Computed values

low-density a-InGaZnO$_4$ model with ρ = 5.24 g·cm⁻³, O atom (bonded to 2 Ga and 1 Zn; 3.68 Å from the defect) at interstitial H (charge -1; as a hydroxyl; nearest metals Zn at 2.5 Å, In at 2.7 Å, In at 2.7 Å, Zn at 3.1 Å and In at 3.3 Å) by r2SCAN meta-GGA (remark: not checked against measurements; a learned potential made the glass; it may ionize in a larger cell; metals trap two of the electrons, and in HSE06 such forms are almost never as stable as charge +1; includes a lasting rearrangement of the glass; without the cell's charged background, about 0.2 eV higher per unit of positive charge; with the core hole its sign may differ) => initial-state O 1s binding-energy shift (relative to its element's mean in the defect-free film) 0.30 eV, initial-state O 1s binding-energy shift (relative to the same atom without the defect) 0.10 eV